Simulation summary

Calculations on K2CuRhCl6 in Fm-3m, No. 225 with DFT-HSE06 yield a computed least direct gap of 2.06 eV and a computed band gap with spin-orbit coupling of 1.44 eV.
With r2SCAN+rVV10, we obtain for RbBeInCl4 in P21/m, No. 11 a nearest neighbours (Be–Cl) of 2.01 Å, a nearest neighbours (In–Cl) of 3.06 Å and a nearest neighbours (Rb–Cl) of 3.21 Å.
Calculations on Sc6P2O in P21/c with DFT-r2SCAN yield a nearest neighbours (Sc–O) of 2.23 Å and a nearest neighbours (Sc–P) of 2.62 Å.
With r2SCAN+U+rVV10, we obtain for NaCa2TiCl8 in P2/m, No. 10 a computed least direct gap of 1.87 eV.
With DFT-r2SCAN, we obtain for PaRuIn in C2/m, No. 12 an energy of formation of -0.53 eV/atom.
Calculations on LiCm(CN2)2 in P21/m with r2SCAN shifted to the HSE06 gap yield a refractive index at long wavelengths of 2.08, an electronic permittivity of 4.34, a refractive index at 589 nm of 2.14, a birefringence at long wavelengths of 0.436, a birefringence at 589 nm of 0.478 and a Abbe number of 26.
With DFT-r2SCAN, we obtain for Sc5MgAl3 in P63/mcm a magnetisation of 0.076 T and a spin polarisation at Fermi level of 49 %.
Calculations on Ba2Pt3AgBi4 in P-4m2 with r2SCAN+rVV10 yield a nearest neighbours (Pt–Bi) of 2.73 Å, a nearest neighbours (Ag–Bi) of 2.85 Å and a nearest neighbours (Ba–Pt) of 3.62 Å.
Calculations on SbP2O6F2 in P-3, No. 147 with r2SCAN+rVV10 yield a distance to the next valence band of its spin of 2.81 eV.
With DFT-r2SCAN, we obtain for Mg12In3Ga in P4/mmm, No. 123 a mean Bader charge (Mg) of 1.12 e, a mean Bader charge (In) of -3.34 e and a mean Bader charge (Ga) of -3.45 e.
Calculations on SrCa2MgAu4 in R-3m, No. 166 with DFT-r2SCAN yield a wavelength (dip in reflectance) of 480 nm and a reflectance (dip in reflectance) of 53 %.
Calculations on Pd2AuZn3 in P4/mmm, No. 123 with DFT-r2SCAN yield a mean Bader basin volume (Pd) of 16.8 Å³, a mean Bader basin volume (Au) of 19.5 Å³ and a mean Bader basin volume (Zn) of 11.3 Å³.
With DFT-r2SCAN, we obtain for Mg2Pd3Bi2 in R3m a mean Bader charge (Mg) of 1.59 e, a mean Bader charge (Pd) of -0.99 e and a mean Bader charge (Bi) of -0.11 e.
With DFT-r2SCAN, we obtain for La3Pd2Al4 in C2/m, No. 12 an interband ε2 (0.5 eV) of 46, an interband ε2 (0.75 eV) of 48, an interband ε2 (1 eV) of 40, an interband ε2 (1.25 eV) of 33, an interband ε2 (1.5 eV) of 26 and an interband ε2 (2 eV) of 20.
With DFT-r2SCAN, we obtain for the 193Ir Mössbauer spectrum of Zr3Ir2PdZn2Al in Amm2 an isomer shift against Ir metal (Ir) of 1.89 mm/s.
Calculations on FeZnSb2 in P-3m1 with DFT-r2SCAN yield an electrons per atom (filled shells, Sb 5p) of 3.7 and a band centre from the Fermi level (filled shells, Sb 5p) of -3.55 eV.
Calculations on CaPdTeO6 in P-31c, No. 163 with DFT-r2SCAN yield a bulk modulus of 113 GPa.
Calculations on La2CoCuC in P4/mmm, No. 123 with DFT-r2SCAN yield a mean Bader basin volume (La) of 22.8 Å³, a mean Bader basin volume (Co) of 18.0 Å³, a mean Bader basin volume (Cu) of 25.5 Å³ and a mean Bader basin volume (C) of 13.3 Å³.
Calculations on C13H18O2S5 in C2/c, No. 15 with r2SCAN+rVV10 yield a mean electron mass of 5.00 m_e.
With DFT-r2SCAN, we obtain for K3Tl(IO3)6 in P-1, No. 2 a nearest neighbours (I–O) of 1.79 Å, a nearest neighbours (Tl–O) of 2.21 Å and a nearest neighbours (K–O) of 2.68 Å.
With DFT-r2SCAN, we obtain for LaGdO2Te in I4mm, No. 107 a field gradient Vzz (Te) of -0.64 ×10²¹ V/m² and a field gradient's asymmetry (Te) of 0.00.
With DFT-r2SCAN, we obtain for Y2NiB10 in Pbam, No. 55 (remark: metallic, and in good metals electrons carry most of the heat) a bulk over shear modulus of 1.52, a longitudinal sound speed of 8.95 km/s, a transverse sound speed of 5.30 km/s, a mean sound speed of 5.87 km/s, a Debye temperature of 818 K and a minimum lattice thermal conductivity of 2.4 W/(m K).
Calculations on ZrTaNb in I4mm, No. 107 with DFT-r2SCAN yield a field gradient Vzz (Zr) of -8.38 ×10²¹ V/m², a field gradient's asymmetry (Zr) of 0.00, a quadrupole coupling size (Zr) of 35.7 MHz, a highest NQR line (Zr) of 10.7 MHz, a field gradient Vzz (Ta) of 14.3 ×10²¹ V/m² and a field gradient's asymmetry (Ta) of 0.00.
With DFT-r2SCAN, we obtain for Ca2Ag2In in C2/c, No. 15 a unscreened plasma energy of free electrons of 3.81 eV, a least unscreened plasma energy over polarisations of 3.06 eV, a lowest plasmon of 3.29 eV, a width of clear window above plasmon of 0.00 eV, a plasmonic quality −ε1/ε2 at 633 nm of 1.0 and a sunlight absorbed by an opaque piece of 30 %.
With r2SCAN+U shifted to the HSE06 gap, we obtain for NiIn2TiO6 in R3, No. 146 an onset of direct absorption at 1 per μm of 4.09 eV, a computed onset above band gap of 0.24 eV, an onset of direct absorption at 10 per μm of 4.37 eV, a direct absorption at 589 nm of 0.00 per μm and an efficiency of an ideal solar cell 0.5 μm thick by direct absorption of 0.0 %.
With DFT-r2SCAN, we obtain for V4AlSiC2 in P-6m2, No. 187 a nearest neighbours (V–C) of 2.01 Å, a nearest neighbours (V–Si) of 2.54 Å and a nearest neighbours (V–Al) of 2.72 Å.
Calculations on Tl2CaBr4 in Pbam, No. 55 with r2SCAN+rVV10 shifted to the HSE06 gap yield a refractive index at long wavelengths of 2.01, an electronic permittivity of 4.05, a refractive index at 589 nm of 2.09, a birefringence at long wavelengths of 0.082, a birefringence at 589 nm of 0.096 and a Abbe number of 19.
With DFT-r2SCAN, we obtain for Hf5TiIn2 in I4/mmm a unscreened plasma energy of free electrons of 4.00 eV, a least unscreened plasma energy over polarisations of 3.42 eV, a lowest plasmon of 14.92 eV, a sunlight absorbed by an opaque piece of 44 %, a daylight through a 10 nm film of 21 % and a width of hyperbolic range of 0.00 eV.
With DFT-r2SCAN, we obtain for Ca3Pd9GeB2 in P-3m1 a quadrupole coupling size (B) of 0.163 MHz and a highest NQR line (B) of 0.082 MHz.
With r2SCAN+U, we obtain for Sr2CrF6 in P42/mnm, No. 136 an energy of formation of -3.61 eV/atom.
With DFT-r2SCAN, we obtain for RbAu(SO4)2 in P-1, No. 2 a distance to the next valence band of 0.21 eV.
Calculations on La14MgAl in P4/mmm, No. 123 with DFT-r2SCAN yield a mean Bader basin volume (La) of 34.6 Å³, a mean Bader basin volume (Mg) of 30.3 Å³ and a mean Bader basin volume (Al) of 37.9 Å³.